Calculated properties

[r2SCAN+U] Hf2Mo2I5Cl9 (P1): E_f = -1.41 eV atom⁻¹
[r²SCAN] tetragonal Pt₄AlSi (I4₁/amd): E_f = -0.86 eV atom⁻¹
[r²SCAN] Hf4GeSb7 (Pm): net spin moment = 0.00 Bohr magnetons per atom
[r2SCAN+rVV10] cubic Rb₂ScGaCl₆ (Fm3̄m): atomic volume = 29.4 Å³/atom
[r²SCAN] hexagonal ScMoC₂ (P6₃/mmc): E_f = -0.46 eV atom⁻¹
[r²SCAN] BaMg2N2 (P-3m1): calculated minimum vertical gap between the valence and conduction bands = 1.64 eV
[r²SCAN] monoclinic Rh₂In₁₁ (Pm): E_f = -0.20 eV atom⁻¹
[PBE] hexagonal CoNiP (P-62m): crystal density = 7.60 g cm⁻³, ΔE vs. competing phases = -42 meV atom⁻¹, cohesive energy E_c = 5.00 eV atom⁻¹, DOS at the Fermi level = 0.33 per eV per atom
[PBE] cubic CrFe₄Si₃ (Im3̄m): net spin moment = 0.00 Bohr magnetons per atom
[an optimally tuned hybrid (PBE-based, with a spin-orbit correction)] orthorhombic RbGaH₂ (Cmcm): calculated E_g,dir − E_g,fund (OT hybrid functional) = 0.04 eV
[r²SCAN] cubic Li₃TeF (Pm3̄m): crystal density = 3.76 g cm⁻³, ΔE vs. competing phases = 76 meV atom⁻¹, cohesive energy E_c = 3.49 eV atom⁻¹
[r2SCAN+U] LaMn7O12 (C2/m): atomic volume = 10.5 Å³/atom
[r2SCAN+rVV10] trigonal Y₂CBr₂ (P3m1): crystal density = 4.91 g cm⁻³, ΔE vs. competing phases = 19 meV atom⁻¹, cohesive energy E_c = 5.41 eV atom⁻¹
[r2SCAN+rVV10] trigonal AgAsP₂S₆ (P3̄1c): net spin moment = 0.00 Bohr magnetons per atom
[r²SCAN] orthorhombic PtZnPb (Pnma): E_f = -0.29 eV atom⁻¹
[r²SCAN] orthorhombic NiIrB (Fdd2): atomic volume = 11.1 Å³/atom